Compound & Space group & Case & Theory & Remark & Distance from the Br atom to its nearest neighbour, B (charge +3) [Å] & Displacement of the Br atom from the lattice site (charge +3) [Å] & Distance from the Br atom to its nearest neighbour, B (charge +2) [Å] & Displacement of the Br atom from the lattice site (charge +2) [Å] & Distance from the Br atom to its nearest neighbour, B (charge 0) [Å] & Displacement of the Br atom from the lattice site (charge 0) [Å] \\
\hline
monoclinic boron carbide & Cm, no. 8 & Br replacing C, 2a site, CN = 4 (B), d$_{avg}$ = 1.56 Å & r2SCAN & this charge state isn't settled & 1.94 & 0.42 & 1.94 & 0.42 & 1.94 & 0.40 \\